Calculated properties

Ba2YAu5S6 [C2/m]
functional: PBEsol
Au-site bond distance averaged over the first neighbor shell: 2.646 Å

Au2POF5 [No. 44], in the Ag2POF5 lattice
functional: PBEsol
remark: doubtful
Au-site bond distance averaged over the first neighbor shell: 2.070 Å